Computed values

Crystal	Symmetry	System	Method	Remark	Result
Y2RuSi	P4/mmm, #123	-	DFT (PBEsol)	-	formation energy -0.46 eV per atom
Ru3ZnAl4	Pmmm, #47	-	DFT (r2SCAN)	-	phonon-limited resistivity at 300 K 11.1 μΩ cm
Ba2Au4AlGaGe2	C222, #21	-	rev-vdW-DF2	-	density of states within about 0.4 eV of the Fermi level 0.476 states/eV per atom; energy of mixing from BaAu2GaGe and BaAu2AlGe in the I-4m2 structure -1.720 meV/atom
fluorite-type nickel disilicide	-	-	vdW-DF-cx	-	density of states within about 0.4 eV of the Fermi level 0.272 states/eV per atom
RbKZnO2	I4mm, #107	-	r²SCAN+D3(BJ)	-	static dielectric constant 6.3
MgZnPb2As4	I-4, #82	-	PET-OMat-S (machine-learned potential)	-	elastic constant C44 26.76 GPa; Poisson's ratio (Hill average) 0.306; longitudinal speed of sound in a polycrystal 3.469 km/s; transverse speed of sound in a polycrystal 1.835 km/s; elastic Debye temperature 198.8 K
HgZn3SeTe3	R3m, #160	cell parameters taken from HgZn3STe3	DFT (LDA)	-	calculated band gap 0.00 eV
Pd2Ni	I4/mmm	+3% uniaxial strain along [001], other dimensions held	DFT (PBEsol)	-	lowest optical phonon at the zone centre (negative if imaginary) 118.9 cm⁻¹
TiVSn2O8	Immm	-	PET-OMat-S+D3(BJ) (machine-learned potential)	doubtful: the cell and its end members may not have kept one structure	energy of mixing from VSnO4 and TiSnO4 in the Cmmm structure 6.335 meV/atom
Ca2PtSn	P4/mmm, #123	-	HISS	-	calculated band gap 0.00 eV
černýite (CCdTS)	-	-	DFT (LDA)	doubtful: it includes the strain energy of another functional's geometry	formation energy -0.49 eV per atom
Al2Si2AsP	Cm	-	r²SCAN+D3(BJ)	-	formation energy -0.38 eV per atom
NiAs-type scandium monotelluride	-	-1% strain applied along the [1-100] axis	DFT (r2SCAN)	-	density of states within about 0.2 eV of the Fermi level 0.766 states/eV per atom; mean Fermi velocity 3.061 10⁵ m/s; energy relative to the unstrained cell 0.429 meV/atom; uniaxial stress, positive in tension -0.691 GPa
K3NaS2	P-4m2	-	HSE06+BSE	-	binding energy of the lowest direct exciton 0.684 eV; energy of the lowest bright exciton 2.653 eV; refractive index at 589 nm with excitons 2.253
Pt2Mo-type VNi2	Immm	-	hybrid DFT (HSE06)	without LO-TO splitting	highest zone-center phonon 282 cm⁻¹
NbCoGe	P4/nmm, #129	-	r²SCAN+rVV10	-	density of states within about 0.2 eV of the Fermi level 0.394 states/eV per atom